- hafnium zirconium titanium oxide (HfZrTi2O8) (P2), Nb(Ti) center (site 2 of 2), on 1 of 4 sublattice sites: PBEsol total spin moment per cell 0.968 μB, maximum local spin moment 0.260 μB
- intermetallic NbW3 (Cmmm), (010)-oriented surface, 9.0 Å thick film: WC theoretical band-gap energy 0.00 eV
- gallium oxide (Ga2O3), (100) thin film, ≈12-Å-thick layer: rSCAN electron affinity 4.58 eV
- zirconium telluride (ZrTe2) (P-3m1), freestanding sheet, thickness of 2 layers: LDA (VWN) N(E) within ~0.2 eV of EF 0.330 states/eV per atom
- magnesium zinc cadmium oxide (MgZn2CdO4) (Pm): SevenNet-l3i5+D3(BJ) (machine-learned potential) Voigt–Reuss–Hill shear modulus 31.85 GPa, isotropic Young's modulus in the Voigt–Reuss–Hill (VRH) scheme 87.84 GPa, highest phonon frequency at q = 0 for the cell used in the calculation 554.0 cm-1, enthalpy of mixing ΔH_mix from the Pm end members MgZn3O4 and MgCd3O4 18.17 meV/atom, isotropic Poisson ratio (VRH) 0.379, polycrystalline longitudinal elastic wave velocity vl 5.585 km/s
- GeSiO4 (Pc), (010) surface, 5.1 Å film: PBE+D3 electron affinity 4.18 eV
- C5GeSi6 (Pmm2), Ga(Si) center (site 2 of 4), dopant: Ga, 16.7%: r2SCAN cell parameter a 3.133 angstrom, b 9.782 angstrom, lattice constant c 4.660 angstrom, ⟨dNN⟩ (dopant site, 3-fold coordination) 1.993 angstrom, per-atom volume change ΔV/V0 2.334 %
- CGeSi2 (P3m1), (11-20)-oriented surface, 6.9 Å thick film: PBE E_vac − E_VBM 4.40 eV
- zirconium titanium oxide (ZrTiO4) (P21/m), (010)-oriented surface, 7.7 Å thick film: r2SCAN E_vac − E_VBM 7.70 eV
- beta-LiPb (Pm-3m), (110) surface, 22.7 Å film: r2SCAN (remark: doubtful: it includes the strain energy of another functional's geometry) surface energy 0.49 J m-2
- thenardite (Na2SO4) (Fddd), (010) surface, 12.2 Å film: HSE06@PBE theoretical smallest direct gap 6.134 eV
- MgCd4SSe4 (Imm2): PBEsol incompressibility 53 GPa
- AsBiF10 (P4/m): PBE+D3(BJ) Voigt–Reuss–Hill shear modulus 11.79 GPa, isotropic Young's modulus in the Voigt–Reuss–Hill (VRH) scheme 28.71 GPa, highest phonon frequency at q = 0 for the cell used in the calculation 737.9 cm-1, isotropic Poisson ratio (VRH) 0.217
- Al5As2P3 (R3m), Sn(As) center (site 1 of 2), on 1 of 8 sublattice sites: PBE (remark: doubtful: the moment doesn't fit the electron count, so bands are partly filled on this k-mesh) total spin moment per cell 0.556 μB, maximum local spin moment 0.075 μB
- C16 FeZr2, V(Fe)^0 center, 24 atoms/cell: PBEsol average outward movement of the atoms coordinating the defect site 0.020 angstrom, maximum host-atom displacement 0.034 angstrom
- tantalum niobium nitride (TaNbN2) (P-6m2), (11-20)-oriented surface, 8.9 Å thick film: PBE surface energy 2.46 J m-2
- C3MoSi2 (Imm2), (010)-oriented surface, 14.4 Å thick film: PBE WF 5.15 eV
- HgSSeZn (R3m), +3% biaxial strain in the (0001) plane, indexed on the ordered cell: PBE+D3 theoretical ε(lowest unoccupied) − ε(highest occupied) 0.000 eV
- cadmium zinc oxide (CdZnO2) (P3m1): PBE elastic constant C44 20.85 GPa, isotropic Poisson ratio (VRH) 0.383, polycrystalline longitudinal elastic wave velocity vl 4.800 km/s, polycrystalline transverse sound velocity 2.089 km/s, θD from elastic constants 288.1 K
- AsGa3P2 (Cm), (010)-oriented surface, 11.7 Å thick film: PBEsol E_vac − E_VBM 5.15 eV
- titanium niobium aluminum carbide (TiNbAlC) (P-3m1), (10-10)-oriented surface, 8.0 Å thick film: PET-OMat-S (machine-learned potential) surface energy 2.52 J m-2
- Al2AsSb (R3m), (11-20)-oriented surface, 18.7 Å thick film: PBEsol E_vac − E_VBM 4.87 eV
- AsGa2In2PSb2 (Cm): r2SCAN N(E) within ~0.4 eV of EF 0.057 states/eV per atom, highest phonon frequency at q = 0 for the cell used in the calculation 310.2 cm-1, enthalpy of mixing ΔH_mix from the Cm end members InGaAsSb and InGaPSb 9.068 meV/atom
- Ru2NiPt3Al6 (Cm): PET-OMat-S (machine-learned potential) Voigt–Reuss–Hill shear modulus 68.16 GPa, isotropic Young's modulus in the Voigt–Reuss–Hill (VRH) scheme 182.1 GPa, highest phonon frequency at q = 0 for the cell used in the calculation 344.6 cm-1, enthalpy of mixing ΔH_mix from the Cmmm end members RuNi2Al3 and RuPt2Al3 1.926 meV/atom, isotropic Poisson ratio (VRH) 0.336, polycrystalline longitudinal elastic wave velocity vl 5.227 km/s